Computed values

Crystal	System	Method	Remark	Result
hydroxylated α-cristobalite SiO<sub>2</sub>(101) (single silanols, 4.9 OH/nm²)	gain peak (mostly the C-H stretch of CH bonded to two C and Hf) in the infrared difference spectrum (after less before, reacting groups only, field normal to the surface, 20 cm-1 line width) of the step O-H* + Hf(MeCp)2Me(OMe) → O-Hf(MeCp)2Me* + MeOH, 1.6 nm² cell	r2SCAN+rVV10	such values missed their lab check in r2SCAN+rVV10; the product may have lower forms	harmonic wavenumber 3227 cm^-1
c-diindium trioxide	nearest-neighbor Si<sub>In</sub>–Ge<sub>In</sub> pair, charge +2, C1 symmetry, local vibrational mode: the 2nd highest of 5 found about its light atoms, mainly a stretch of O-Si	HSE06 at r2SCAN's lattice	its lab check passed, but had no case like this	harmonic wavenumber 779 cm^-1
aminated monoclinic HfO2(001), with 3.8 bridging NH2 and 3.8 bridging OH per nm²	band of the bend of NH bonded to three Hf (mixed with the twist of NH2 bonded to two Hf; bend of OH bonded to three Hf; the lower in wavenumber of 2 such; 2 modes per cell) at the reacting site after the step N-H* + HfCl4 → N-HfCl3* + HCl, 1.1 nm² cell	r2SCAN+rVV10	such values missed their lab check in r2SCAN+rVV10; the product may have lower forms	harmonic freq. (intensity-weighted avg.) 711 cm^-1
β-Si3N4(0001) with 6.0 NH2 and 6.0 NH per nm²	band of the antisymmetric Si-N stretch of NH2 bonded to two Si (mixed with the bend of NH bonded to two Si; 2 modes per cell) at the reacting site after the step N-MoF5* + N2H4 → N-MoF4(NHNH2)* + HF (earlier: MoF6 binds at N-H and loses F as HF; one surface proton had also moved), 1.5 nm² cell	rev-vdW-DF2	such values missed their lab check in r2SCAN+rVV10; the product may have lower forms; less sure, as it couples to atoms that were held	harmonic freq. (intensity-weighted avg.) 726 cm^-1
bare tungsten (110) substrate	band of the antisymmetric C-H stretch of CH3 bonded to C (the higher in wavenumber of 2 such; 2 modes per cell) at the reacting site after the step Ru(dmbd)(CO)3 → Ru(dmbd)(CO)2* + CO* (dmbd = 2,3-dimethylbutadiene), 1.1 nm² cell	r2SCAN+rVV10	such values missed their lab check in r2SCAN+rVV10; the product may have lower forms	harmonic freq. (intensity-weighted avg.) 3127 cm^-1; ν<sub>anh</sub> (Morse estimate) 3000 cm^-1; harmonic frequency of the deuterated isotopologue (D replacing H) 2314 cm^-1
bare ruthenium (0001) substrate	band of the symmetric C-H stretch of CH2 bonded to O and Ru (one mode per cell) at the reacting site after the step OMe* → H2C=O* + H* (earlier: OMe is adsorbed alone), 1.0 nm² cell	GGA-PBEsol	such values missed their lab check in r2SCAN+rVV10; the product may have lower forms	harmonic wavenumber 2894 cm^-1
Ge(100)-(2×1), with one H on each dimer atom	band of the antisymmetric deformation of CH3 bonded to N (mixed with the antisymmetric deformation of CH3 bonded to C; 2 modes per cell) at the reacting site after the step Ge-H* + Hf(NEtMe)4 → Ge-NEtMe* + HfH(NEtMe)3, 1.3 nm² cell	r2SCAN+rVV10	the product may have lower forms	harmonic freq. (intensity-weighted avg.) 1478 cm^-1; harmonic frequency of the deuterated isotopologue (D replacing H) 1066 cm^-1
bare iridium (111) substrate	band of the skeletal bend at N bonded to two C and two Ir (mixed with the rock of CH3 bonded to N; the highest in wavenumber of 3 such; one mode per cell) at the reacting site before the step SiMe3* → SiMe2* + Me* (earlier: SiMe3(NMe2) dissociates at its bond to NMe2), 1.0 nm² cell	r2SCAN+rVV10	such values missed their lab check in r2SCAN+rVV10	harmonic wavenumber 536 cm^-1; harmonic frequency of the deuterated isotopologue (D replacing H) 455 cm^-1
gallium mononitride	nearest-neighbor Mg<sub>Ga</sub>–Ge<sub>Ga</sub> pair, charge 0, C1 symmetry, local vibrational mode: the highest of 4, mostly of atoms other than the defect's Mg	r2SCAN meta-GGA	may lie within the host's longitudinal optical band	harmonic wavenumber 757 cm^-1
4H-carborundum	nearest-neighbor V<sub>C</sub>–B<sub>Si</sub> pair, 4H polytype, charge 0, Cs symmetry, local vibrational mode: the highest of 2, mostly of atoms other than the defect's B, in a phonon gap	r2SCAN meta-GGA	its lab check passed, but had no case like this	harmonic wavenumber 713 cm^-1; mode wavenumber in the harmonic approximation (defect B as B-10 rather than B-11) 714 cm^-1
baddeleyite (zirconium(IV) oxide)	nearest-neighbor N<sub>O</sub>–Ge<sub>Zr</sub> pair, charge +4, at a 3-fold site of O, C1 symmetry, local vibrational mode: the 2nd highest of 2, mainly a stretch of O-N	r2SCAN meta-GGA	its lab check passed, but had no case like this	harmonic wavenumber 1041 cm^-1; ν̃_harm (¹⁴N → ¹⁵N at the defect's N) 1019 cm^-1; ¹⁸O-labelled mode wavenumber in the harmonic approximation (label replacing one ¹⁶O at 1.35 Å from the N of the defect) 1024 cm^-1
(10-10) surface of AlN with one OH group bonded to each outermost aluminum and one hydrogen atom to each outermost nitrogen	band of the O-H stretch of weakly hydrogen-bonded OH bonded to Al (3 modes per cell) at the reacting site before the step O-H* + SiMe3(NMe2) → O-SiMe3* + HNMe2, 0.9 nm² cell	rev-vdW-DF2	-	harmonic freq. (intensity-weighted avg.) 3617 cm^-1
(110)-oriented silicon with hydrogen surface termination outside the reaction site	band of the Ge-H stretch of GeH bonded to Ge and two Si (one mode per cell) at the reacting site before the step Br* + H* → HBr(g) (at two bonded surface atoms (Ge-Br and Ge-H)), 1.3 nm² cell	GGA-PBEsol	-	harmonic wavenumber 2016 cm^-1
aluminium arsenide	nearest-neighbor V<sub>As</sub>–C<sub>As</sub> pair, charge +2, Cs symmetry, local vibrational mode: the 5th highest of 8, mostly of atoms other than the defect's C, in a phonon gap	r2SCAN meta-GGA	its lab check passed, but had no case like this; the structure may be metastable in r2SCAN	harmonic wavenumber 288 cm^-1
H-terminated In<sub>0.5</sub>Ga<sub>0.5</sub>P(001)-(2×2)	gain peak (mostly the symmetric C-H stretch of CH3 bonded to Zn) in the infrared difference spectrum (after less before, reacting groups only, field normal to the surface, 20 cm-1 line width) of the step Zn(CH3)2(g) + H* → ZnCH3* + CH4(g) (at a surface P atom; with one H on each dimer), 1.3 nm² cell	r2SCAN+rVV10	the product may have lower forms	harmonic wavenumber 3018 cm^-1
bare molybdenum (110) substrate	band of the antisymmetric Si-C stretch of CH3 bonded to Mo and Si (one mode per cell) at the reacting site before the step Cl* + SiMe3* → SiMe3Cl (earlier: SiMe3Cl dissociates at its bond to Cl), 1.1 nm² cell	rev-vdW-DF2	such values missed their lab check in r2SCAN+rVV10	harmonic wavenumber 628 cm^-1
amorphous InGaZnO4 with 6.9 OH per nm²	band of the symmetric C-H stretch of CH3 bonded to C (3 modes per cell) at the reacting site before the step O-SiH2(NHtBu)* + H2O → O-SiH2(OH)* + tBuNH2 (earlier: SiH2(NHtBu)2 binds at O-H and loses NHtBu as tBuNH2), 1.2 nm² cell	rev-vdW-DF2	such values missed their lab check in r2SCAN+rVV10; one small patch, and a learned potential made the glass	harmonic freq. (intensity-weighted avg.) 2917 cm^-1
amorphous Al<sub>2</sub>O<sub>3</sub> with a surface OH density of 7.2 nm⁻²	band of the symmetric Al-O stretch of OH bonded to two Al (one mode per cell), 1.1 nm² cell	rev-vdW-DF2	such values missed their lab check in r2SCAN+rVV10; one small patch, and a learned potential made the glass; less sure, as it couples to atoms that were held	harmonic wavenumber 614 cm^-1
clean Si0.75Ge0.25(001)-2×1	band of the scissor of PH2 bonded to Si (one mode per cell) at the reacting site after the step PH3(g) → PH2* + H* (at the two atoms of one dimer (bare Si and bare Si)), 2.4 nm² cell	rev-vdW-DF2	the product may have lower forms	harmonic wavenumber 1045 cm^-1
bare rhodium (111) substrate	band of the Rh-C stretch of CH3 bonded to Al and Rh (one mode per cell) at the reacting site before the step Cl* + AlMe2* → AlMe2Cl (earlier: AlMe2Cl monomer dissociates at its bond to Cl), 1.0 nm² cell	rev-vdW-DF2	such values missed their lab check in r2SCAN+rVV10	harmonic wavenumber 429 cm^-1
La<sub>2</sub>O<sub>3</sub>(0001) (hexagonal, hydroxylated, 10.0 OH/nm²)	band of the bend of OH bonded to Hf and two La (the 2nd highest in wavenumber of 4 such; one mode per cell) at the reacting site before the step O-HfCl3* + H2O → O-HfCl2(OH)* + HCl (earlier: HfCl4 binds at O-H and loses Cl as HCl), 1.2 nm² cell	r2SCAN+rVV10	such values missed their lab check in r2SCAN+rVV10; one of several forms of this termination	harmonic wavenumber 789 cm^-1; harmonic frequency of the deuterated isotopologue (D replacing H) 578 cm^-1